Simulation summary

monoclinic hafnia (P2_1/c, no. 14), V_O–V_O center, ground-state configuration in each charge state by DD-r²SCAN (remark: not checked against measurements) => relaxation volume (charge 0) -2.3 Å³, slope of the formation energy with tensile biaxial strain in the (001) plane (charge 0) -3 meV/%, slope of the formation energy with tensile strain under uniaxial stress along [100] (charge 0) 3 meV/%
zb-AlN:In with In on 41.7% of cation sites, fully relaxed Al28In20N48 supercell, one special quasi-random structure by r²SCAN+rVV10 => volume per cation site 24.57 Å³
regular O atom near the a-SiO2/a-InGaZnO4 interface, 5.6 Å into the amorphous SiO2 from interface 2, total charge +1, reaction: among the atoms of O-H, a step that breaks O-H and forms O-H by HSE06 (remark: one path at one site in one model; not checked against measurements) => reaction energy (final less initial state) 0.47 eV
bare Ru(0001), surface Ru atom (bonded to H and 9 Ru; level with the adsorbate-free surface's top heavy atom) beside reacted SiMe3(OEt) (split into C4H11OSi (on Ru) and CH3 (on Ru)), coverage 0.99 per nm² by RPBE ΔSCF on r²SCAN+rVV10 geometries (remark: its lab check passed, but had no case like this; other products may be lower) => core-level Ru 3d5/2 binding energy (from the Fermi level, calibrated to one measured line) 279.69 eV, core-level Ru 3d5/2 binding-energy shift (relative to the substrate's own line) -0.30 eV
the gas-phase dissociation SeH(SH) → Se(SH) + H by CCSD(T)//ωB97X-D3(BJ) (remark: not checked against measurements) => bond dissociation energy at 0 K 2.86 eV
gaseous TiClBr3, name: tribromochlorotitanium by B2GP-PLYP-D3(BJ)//ωB97X-D3(BJ) (remark: not checked against measurements) => adiabatic ionization energy 10.36 eV, vertical electron affinity 2.12 eV, adiabatic electron affinity 2.63 eV, anion vertical detachment energy 2.91 eV
isolated system of one neutral nickel atom and one neutral rhenium atom, positive sign corresponds to δ+ on Re, lowest electronic state obtained by scalar-relativistic r²SCAN => dipole moment (1.4 Å apart) 1.46 D, dipole moment (1.5 Å apart) 1.24 D, dipole moment (1.6 Å apart) 0.98 D, dipole moment (1.8 Å apart) 0.49 D, dipole moment (2 Å apart) 0.16 D
amorphous SiO2 with 1.4 free OH per nm², one impact of a neutral 25 eV Ar atom, incident along the normal, on a line that passes 1.52 Å from O 3.6 Å below the top and 1.12 Å from O 6.3 Å below the top, slab at 0 K, depths below the host's highest atom, negative above it by r²SCAN molecular dynamics (remark: the total energy wasn't well conserved; one trajectory, not a mean; a learned potential made the glass) => gain in potential energy (at 1.2 fs) -0.02 eV, gain in potential energy (at 7.1 fs) 0.01 eV, gain in potential energy (at 13 fs) 0.09 eV, gain in potential energy (at 19 fs) 0.22 eV, gain in potential energy (at 24.9 fs) 0.65 eV, gain in potential energy (at 31 fs) 2.41 eV
gaseous Ta(NH2)4, name: tetraamidotantalum by B2GP-PLYP-D3(BJ)//ωB97X-D3(BJ) (remark: not checked against measurements; the ion is at best metastable) => adiabatic electron affinity -0.18 eV, anion vertical detachment energy 0.58 eV
atomic Cl adsorbed on W(110), with half a layer of O in threefold hollows (2×1), coverage of 0.88 × 10¹⁴ cm⁻² by RPA@PBEsol//r²SCAN+rVV10 (remark: not checked against measurements) => adsorption energy (negative if bound) -3.40 eV
2×1-reconstructed clean Si(001), reaction SiH3CH3(g) → SiH2CH3* + H* (dissociative adsorption) at the two atoms of one dimer (bare Ge and bare Ge), cell cross-section 2.36 nm² parallel to the surface by transition-state theory on r²SCAN+rVV10 (remark: this method missed its lab check on barriers) => log10 of the rate of crossing the barrier in s⁻¹ (from the gas at 1 Torr, per free site, 400 °C) 1.6, log10 of the rate of crossing the barrier in s⁻¹ (from the gas at 1 Torr, per free site, 600 °C) 1.8, log10 of the rate of crossing the barrier in s⁻¹ (from the gas at 1 Torr, per free site, 800 °C) 1.9, log10 of the rate of crossing the barrier in s⁻¹ (from the gas at 1 Torr, per free site, 1000 °C) 2.1, log10 of the rate constant of crossing the barrier in s⁻¹ (from the adsorbed state, 400 °C) 8.2, log10 of the rate constant of crossing the barrier in s⁻¹ (from the adsorbed state, 600 °C) 9.1
amorphous Si44O66 cell representing SiOₓ at x = 1.5, reaction Si-Si + HF → Si-F + H-Si of one molecule with one Si-Si bond, scission of a representative 2.32 Å Si–Si bond, attacked end attached to 3 O and 1 Si, leaving end to 2 O and 2 Si at 97°, 109° and 130° relative to the scissile bond by r²SCAN on r²SCAN+rVV10 geometries (remark: not checked against measurements; the glass is a bond-switching model) => energy of the molecule beside the bond before it reacts (relative to the free gas and the empty glass) 0.04 eV
Cu2O(100) with a bridging OH density of 5.6 nm⁻², as a model of the native oxide on Cu, HfCl4 adsorbed on a full inhibitor layer of aniline (bound by aniline + OH* → C6H6N* + H2O; 4.2 per nm²), cell footprint 1.43 nm² by r²SCAN+rVV10 (remark: the adsorbed precursor has a lower state, perhaps behind a barrier) => shortest distance from the molecule's Hf to an inhibitor's C 2.94 Å, height of the precursor's Hf above the undisturbed layer's top heavy atom 1.9 Å, net Bader charge of the adsorbed molecule -0.06 e
P42/nmc-phase HfO2 whose cation sites are 9.38% Mg and whose O sites are 4.69% vacant, the vacancies compensating the dopant, fully relaxed Hf29Mg3O61 supercell, one special quasi-random structure by r²SCAN (remark: not checked against measurements; the tetragonal cell is distorted, and is tetragonal only on average; nearer to cubic than to tetragonal) => mean optical permittivity 4.54
hydrogen-terminated silicon (100)-(2×1) with one hydrogen atom at each end of every dimer, band of the C-H stretch of CH2 bonded to C and N (the lower in wavenumber of 2 such; one mode per cell) at the reacting site after the step Si-H* + Hf(NEtMe)4 → Si-NEtMe* + HfH(NEtMe)3, cell covering 1.2 square nanometres by r²SCAN+rVV10 (remark: the product may have lower forms) => mean length of the stretching bonds 1.105 Å, Cartesian force constant between the bond's two atoms (along the bond) 26.4 eV/Å²
amorphous oxide of Ga and Zn in the atomic ratio 1:1, Ga atom (neighbours O at 1.83, 1.85, 1.85 and 1.86 Å; nearest metal Zn at 3.05 Å; 4.88 Å from the defect) at an O vacancy (charge +1; the missing O was bonded to 3 Ga; nearest metals Ga at 1.8 Å, Ga at 2.0 Å, Ga at 2.1 Å, Zn at 3.3 Å and Zn at 3.6 Å) by r²SCAN (remark: not checked against measurements; a learned potential made the glass; this method's Ga and In couplings were 30 to 70% too small in two measured radicals; the isotropic part lacks core polarization; this form is never the stable one in HSE06) => isotropic ⁶⁹Ga hyperfine coupling 53.9 MHz, principal ⁶⁹Ga hyperfine value (smallest in size) 50.6 MHz, principal ⁶⁹Ga hyperfine value (middle in size) 51.3 MHz, principal ⁶⁹Ga hyperfine value (largest in size) 59.9 MHz
isolated system of one neutral zirconium atom and one neutral xenon atom, lowest electronic state found, relative to the separated-atom limit by scalar-relativistic Hartree-Fock (remark: not checked against measurements) => interaction energy (0.35 Å apart) 8402.0 eV, interaction energy (0.4 Å apart) 5770.0 eV, interaction energy (0.45 Å apart) 4147.5 eV, interaction energy (0.5 Å apart) 3090.1 eV, interaction energy (0.6 Å apart) 1796.1 eV, interaction energy (0.7 Å apart) 1057.0 eV
palladium silicide (Pd2Si) (P-62m, no. 189), stoichiometric composition by PBEsol + transition-state theory with r²SCAN vibrations (remark: the same calculation in r2SCAN missed its lab check on diffusion in compounds; the vibrations may not be converged with the k-points; a lower path may exist; may depend on the cell's size; the crystal distorts easily, so it may depend on the cell; may be far off, as the crystal is nearly unstable) => log10 of the net-transport (not tracer) diffusivity of Si in cm²/s at 100 °C (in the basal plane) -51.3, log10 of the net-transport (not tracer) diffusivity of Si in cm²/s at 300 °C (in the basal plane) -34.9, log10 of the net-transport (not tracer) diffusivity of Si in cm²/s at 400 °C (in the basal plane) -30.2
atomic F adsorbed on GaN(0001), with three Cl for every four top Ga atoms, coverage of 0.95 × 10¹⁴ cm⁻² by r²SCAN+rVV10 (remark: the slab has an unscreened polarization field; at best metastable, as a reacted form is lower in r2SCAN+rVV10) => deformation energy of the surface 1.50 eV, interaction energy of the deformed adsorbate and surface -4.03 eV, nonlocal dispersion term of the adsorption energy -0.08 eV, zero-point energy change on adsorption 0.06 eV, highest harmonic wavenumber of the adsorbate 608 cm-1
4H-silicon carbide (P6_3mc, no. 186), point defect Ir_C, 2a site, CN = 4 (Si), d_avg = 1.89 Å by HSE06 (remark: a charge may not be stable) => zero phonon line (hole capture at charge 0) 2.53 eV, relaxation energy (hole capture at charge 0) 0.89 eV, mean phonon energy (hole capture at charge 0) 49 meV, classical barrier to nonradiative capture (hole capture at charge 0) 0.76 eV, emission peak if radiative (hole capture at charge 0) 1.64 eV, emission width at 300 K (hole capture at charge 0) 0.57 eV
an isolated pair of neutral Rb and Nb atoms, lowest electronic state found by scalar-relativistic r²SCAN => highest occupied orbital energy (0.3 Å apart) -2.95 eV, highest occupied orbital energy (0.35 Å apart) -4.46 eV, highest occupied orbital energy (0.4 Å apart) -4.75 eV, highest occupied orbital energy (0.45 Å apart) -5.57 eV, highest occupied orbital energy (0.5 Å apart) -4.50 eV, highest occupied orbital energy (0.6 Å apart) -4.67 eV
atomic fluorine adsorbed on the clean (100) facet of Ni, coverage of 1.04 × 10¹⁴ cm⁻² by r²SCAN+rVV10 (remark: this method missed its lab check) => adsorption energy (negative if bound) -4.57 eV, adsorption energy (against half a free F2 molecule) -3.71 eV
amorphous oxide with a metal composition of In:Ga:Zn = 5:1:6, 12 O atoms (those within 4 Å of the defect) at an O vacancy (charge +2; the missing O was bonded to 2 In and 2 Zn; nearest metals Zn at 2.3 Å, In at 2.4 Å, Zn at 2.5 Å, In at 2.6 Å and Zn at 3.0 Å) by r²SCAN (remark: not checked against measurements; a learned potential made the glass; without the cell's charged background, about 0.2 eV higher per unit of positive charge) => mean initial-state O 1s binding-energy shift (relative to the same atoms without the defect) 0.27 eV
gaseous Hf(NCO)3⁻, anion of: tris(isocyanato)hafnium by ωB97M-V//ωB97X-D3(BJ) => ground-state spin multiplicity 1